Calculated properties

Crystal & Symmetry & Method & Result \\
\hline
Bi2Ga2Y5 & Cmce, orthorhombic & r2SCAN+rVV10 & Y 4d projected DOS at the Fermi level (states/eV per Y atom) 0.42; Ga 4s projected DOS at the Fermi level (states/eV per Ga atom) 0.004; Ga 4p projected DOS at the Fermi level (states/eV per Ga atom) 0.047; Bi 6s projected DOS at the Fermi level (states/eV per Bi atom) 0.003; Bi 6p projected DOS at the Fermi level (states/eV per Bi atom) 0.023 \\
TaCa5N4F2 & Amm2, orthorhombic & r2SCAN meta-GGA & bulk modulus B 72 GPa \\